Calculated properties

Formula; System; Method; Remark; log k (base 10, k in s⁻¹) for the surface reaction from the adsorbed state at 250 °C
amorphous SiO2 with 4.1 OH per nm²; "reaction O-[C4H12NSi]* + Ru(acac)3 → O-Ru(acac)2* + [C4H12NSi]acac (Ru(acac)3 = tris(acetylacetonato)ruthenium) at a full inhibitor layer of bis(dimethylamino)dimethylsilane (bound by SiMe2(NMe2)2 + H* → SiC4H12N* + C2H7N; 2.1 per nm²), 1.45 nm² cell, gas at 10 Pa"; transition-state theory on rev-vdW-DF2//r2SCAN+rVV10; "not checked against measurements; a higher saddle may lie on the way; crowded by its periodic images; one patch of a glass that a learned potential made; the slab has a lower form; with estimated vibrations"; -27.5